fluorite CaF2, diffusion of interstitial As, path: the lowest for long-range travel within one plane, charge -1 by r²SCAN (remark: a rival form or path lies close; not checked against measurements) -> migration volume ΔVm = ∂Em/∂P 1.0 Å3, rate of change of the diffusion barrier with equibiaxial tensile strain in the (001) plane, lowest value over orientations -41 meV/%, maximum ∂Em/∂ε_biax over orientations, (001) plane, tensile strain positive 33 meV/%, minimum strain derivative of the migration barrier over orientations, uniaxial stress along [110] (tensile strain positive) -77 meV/%, upper limit over orientations of the slope of hopping barrier versus tensile strain, uniaxial loading along [110] 68 meV/%
bixbyite In2O3, diffusion of interstitial As, path: the lowest for long-range travel, charge +3 by HSE (remark: a rival form or path lies close; not checked against measurements) -> migration volume ΔVm = ∂Em/∂P 5.1 Å3, rate of change of the diffusion barrier with equibiaxial tensile strain in the (001) plane, lowest value over orientations -75 meV/%, maximum ∂Em/∂ε_biax over orientations, (001) plane, tensile strain positive -44 meV/%, minimum strain derivative of the migration barrier over orientations, uniaxial stress along [110] (tensile strain positive) -77 meV/%, upper limit over orientations of the slope of hopping barrier versus tensile strain, uniaxial loading along [110] 44 meV/%
Nb, migration of the Ge_Nb–V_Nb pair, path: the lowest for long-range travel by GGA-PBEsol (remark: an unconfirmed saddle; this method missed its lab check) -> migration volume ΔVm = ∂Em/∂P 2.0 Å3
β-Ga2O3 in C2/m, monoclinic, migration of the N_O–V_O pair, path: the lowest for long-range travel along one line, charge -1 by GGA-PBEsol (remark: a rival form or path lies close; not checked against measurements) -> migration volume ΔVm = ∂Em/∂P 4.1 Å3, strain derivative of the migration barrier for biaxial strain in the (001) plane (tensile positive) -71 meV/%, strain coefficient of the migration energy under uniaxial tension along [100] 59 meV/%
Ge, diffusion of interstitial Sn, path: the lowest for long-range travel, charge +2 by GGA-PBEsol (remark: a rival form or path lies close; the same calculation in r2SCAN missed its lab check) -> migration volume ΔVm = ∂Em/∂P -3.3 Å3, strain derivative of the migration barrier for biaxial strain in the (001) plane (tensile positive) 16 meV/%, minimum strain derivative of the migration barrier over orientations, uniaxial stress along [110] (tensile strain positive) 7 meV/%, upper limit over orientations of the slope of hopping barrier versus tensile strain, uniaxial loading along [110] 8 meV/%
ordered Hf0.5Zr0.5O2 in Pc, monoclinic, diffusion of interstitial Br, an ordered alloy, path: the lowest for long-range travel along one line, charge +1 by HSE (remark: a rival form or path lies close; not checked against measurements) -> migration volume ΔVm = ∂Em/∂P -1.2 Å3, strain derivative of the migration barrier for biaxial strain in the (001) plane (tensile positive) 115 meV/%, strain coefficient of the migration energy under uniaxial tension along [100] 33 meV/%
GaN, diffusion of interstitial Al, path: the lowest for long-range travel within one plane, charge +1 by r²SCAN (remark: a rival form or path lies close; not checked against measurements) -> migration volume ΔVm = ∂Em/∂P 0.5 Å3, strain derivative of the migration barrier for biaxial strain in the (001) plane (tensile positive) -71 meV/%, minimum strain derivative of the migration barrier over orientations, uniaxial stress along [100] (tensile strain positive) -78 meV/%, upper limit over orientations of the slope of hopping barrier versus tensile strain, uniaxial loading along [100] 32 meV/%
ZnO, diffusion of interstitial C, path: the lowest for long-range travel within one plane, charge +4 by r²SCAN (remark: a rival form or path lies close; not checked against measurements) -> migration volume ΔVm = ∂Em/∂P -2.5 Å3, strain derivative of the migration barrier for biaxial strain in the (001) plane (tensile positive) 56 meV/%, minimum strain derivative of the migration barrier over orientations, uniaxial stress along [100] (tensile strain positive) 6 meV/%, upper limit over orientations of the slope of hopping barrier versus tensile strain, uniaxial loading along [100] 19 meV/%